LAK on r2SCAN geometries gives an O atom (bonded to 3 In and 1 Zn; 3.52 Å from the defect) at an O vacancy (charge +2; the missing O was bonded to 1 In and 2 Ga; nearest metals Ga at 1.9 Å, Ga at 2.2 Å, In at 2.3 Å, Zn at 2.8 Å and Zn at 2.9 Å) in amorphous InGaZnO4 (remark: such values missed their lab check; a learned potential made the glass; the sign means little, as η is near 1) a C_Q(¹⁷O) of -2.56 MHz. RPA+rSE@PBEsol//r2SCAN+rVV10 gives GaMe3 adsorbed on amorphous SiO2 with 4.1 OH per nm² (molecular adsorption, coverage 0.69 nm⁻²) (remark: not checked against measurements; one small patch, and a learned potential made the glass; the surface is metastable, as it has a lower form) a binding energy to the surface (negative if bound) of -0.73 eV. PBEsol on r2SCAN+rVV10 geometries predicts that an isolated slab with 8 metal-atom layers built from bulk ferroelectric Pca21 HfO₂ in the (101) orientation (spontaneous polarization along c, positive termination gains 1 F⁻ and negative termination gains 1 H⁺, both per 36 Å²) (remark: not checked against measurements; sensitive to the arrangement of H) has a vacuum level of the positively polarized surface relative to the negatively polarized surface of 0.84 eV.